First-principles data

[GGA-PBEsol] Sc4TeSe3 (Pm-3m): formation energy per atom = -1.5 eV per atom
[GAM] Ba2TiSnO6 (P4/mmm, No. 123): formation energy per atom = -2.3 eV per atom
[SevenNet-0 (machine-learned potential)] HfZn3AlGa2 (C2/m, No. 12): formation energy per atom = -0.2 eV per atom
[BLYP+D3] LiLa2O3H (Immm) (remark: doubtful: it includes the strain energy of another functional's geometry): formation energy per atom = -2.9 eV per atom
[GGA-PBEsol] Sc4Sb3AsO12 (R3m, No. 160): formation energy per atom = -2.4 eV per atom
[AM05] AgGaSTe (I212121, No. 24): formation energy per atom = -0.3 eV per atom
[r²SCAN] Au2Sn3 (P63/mmc, No. 194): formation energy per atom = -0.1 eV per atom
[GGA-PBEsol] Ti8In2C3N3 (P-3m1, No. 164): formation energy per atom = -1.2 eV per atom
[GGA-PBEsol] ordered Zr0.5Ti0.5As (P63mc, No. 186): formation energy per atom = -1.1 eV per atom
[SevenNet-l3i5 (machine-learned potential)] Pd2InSb (P21/c, No. 14): formation energy per atom = -0.5 eV per atom
[mBEEF] BaYNO (Pca21, No. 29) (remark: doubtful: it includes the strain energy of another functional's geometry): formation energy per atom = -2.3 eV per atom
[PET-MAD-S 1.6+D3(BJ) (machine-learned potential)] BaSr3Pt4Te4 (C2/m, No. 12): formation energy per atom = -1.2 eV per atom
[DFT-LDA] MgSc2Ni (P4/mmm) (remark: doubtful: it includes the strain energy of another functional's geometry): formation energy per atom = -0.3 eV per atom
[r²SCAN] SrNi2Si2 (I4/mmm, No. 139): formation energy per atom = -0.6 eV per atom
[DFT-LDA] Mg6AgAl (I4/mmm, No. 139) (remark: doubtful: it includes the strain energy of another functional's geometry): formation energy per atom = 0.0 eV per atom
[r²SCAN] Ti2Nb2CN3 (P4/mmm, No. 123): formation energy per atom = -1.4 eV per atom
[r2SCAN+rVV10] Fe3Ni2 (Pmna, No. 53) (remark: doubtful: it includes the strain energy of another functional's geometry): formation energy per atom = 0.0 eV per atom
[r²SCAN] Sr3SeTeS (C2/m): formation energy per atom = -2.3 eV per atom
[GGA-PBEsol] Y2Cu2Ga (Immm): formation energy per atom = -0.4 eV per atom
[mBEEF] SrCa2N2 (P-3m1) (remark: doubtful: it includes the strain energy of another functional's geometry): formation energy per atom = -0.7 eV per atom
[PET-OMat-S (machine-learned potential)] Au2InBSe4 (I-4, No. 82): formation energy per atom = -0.1 eV per atom
[GGA-PBEsol] Cu4Zn2SiGeS8 (Amm2, No. 38): formation energy per atom = -0.5 eV per atom
[LAK] KAg3ZrSe2S2 (Cmm2, No. 35): formation energy per atom = -1.0 eV per atom
[GGA-PBEsol] CrB-type LaGa: formation energy per atom = -0.6 eV per atom
[vdW-DF2] CaAu3Sn3 (P21/m, No. 11) (remark: doubtful: it includes the strain energy of another functional's geometry): formation energy per atom = -0.3 eV per atom
[GGA-PBEsol] PdNi2Si2 (P4/mbm, No. 127): formation energy per atom = -0.6 eV per atom
[r²SCAN] TaW5 (C2/m, No. 12): formation energy per atom = -0.1 eV per atom
[PET-OMat-S (machine-learned potential)] PdNb2Te4Se2 (Cm, No. 8) (remark: doubtful: it includes the strain energy of another functional's geometry): formation energy per atom = -0.5 eV per atom
[MACE-MPA-0 (machine-learned potential)] Pd7In (I4/mmm): formation energy per atom = -0.2 eV per atom
[r²SCAN] CdHg2SeTe2 (Imm2, No. 44): formation energy per atom = -0.3 eV per atom
[r2SCAN+D3(BJ)] BaCaZn (P4/mmm): formation energy per atom = -0.1 eV per atom
[r²SCAN] Mg3BeC2 (Pn-3m, No. 224): formation energy per atom = 0.3 eV per atom